A15 Mo3Ir by WC -> near-Fermi-level density of states (DOS, window half-width ≈ 0.2 eV) 1.199 states/eV per atom